Calculated properties

| crystal | space group | theory | remark | enthalpy of formation [eV atom⁻¹] | experiment |
|---|---|---|---|---|---|
| Cd2LaNi | Cmcm | GGA-PBEsol | - | -0.36 | - |
| CdSnSSe | Pmm2 | r²SCAN+rVV10 | - | -0.48 | - |
| FePt2 | I41/amd | r²SCAN | not the ground state; doubtful: it includes the strain energy of another functional's geometry | -0.25 | - |
| Ca2CdSeO6 | Fm-3m | r²SCAN | - | -1.82 | - |
| MgS | F-43m | PET-OMAD-S (machine-learned potential) | - | -1.42 | MgS (Fm-3m): formation enthalpy -347 kJ/mol (298 K) |
| Sc2VAlO6 | R3 | GGA-PBEsol | - | -3.14 | - |
| Pt6GeSi2 | Fmmm | r²SCAN | - | -0.65 | - |
| VCr2InB4 | Pmmm | PET-OMat-S (machine-learned potential) | - | -0.38 | - |
| Be3CdMg3S7 | R3m | PET-OMAD-S (machine-learned potential) | - | -1.06 | - |
| full-Heusler TiFe2Ge | Fm-3m | LDA | - | -0.65 | - |
| Ca2SiSe4 | Cmmm | AM05 | doubtful: it includes the strain energy of another functional's geometry | -1.20 | - |
| Sr2Pt2SiGe5 | Amm2 | MACE-MPA-0 (machine-learned potential) | - | -0.63 | - |
| SnPt2S3Se3 | P3m1 | r²SCAN | doubtful: it includes the strain energy of another functional's geometry | -0.42 | - |
| Ag3TlGa2Te6 | I-4 | LDA | doubtful: it includes the strain energy of another functional's geometry | -0.15 | - |
| KHgBr3 | Pm-3m | PET-OMAD-S (machine-learned potential) | - | -1.04 | KHgBr3 (phase not stated): formation enthalpy -550.2 kJ/mol |
| Ti5Mo4Co | P4/mmm | AM05 | doubtful: it includes the strain energy of another functional's geometry | -0.11 | - |
| Ti3MoCo2Cu2 | P4mm | HSE06 | - | 0.07 | - |
| Mo2SnSi | R3m | RPA@r²SCAN | - | 0.20 | - |
| CsRb2MnO4 | I-42m | LDA | doubtful: it includes the strain energy of another functional's geometry | -1.88 | - |
| Zn7BeSe7Te | P3m1 | HSE06 | - | -0.80 | - |
| BeCu2GeTe4 | I-4 | rSCAN | doubtful: it includes the strain energy of another functional's geometry | -0.22 | - |
| TaNbV2C3 | R3m | GGA-PBEsol | - | -0.53 | - |
| Cs4Hg2AsSb | Amm2 | r²SCAN | - | -0.40 | - |
| Zn4Se2STe | I-42m | GGA-PBEsol | - | -0.62 | - |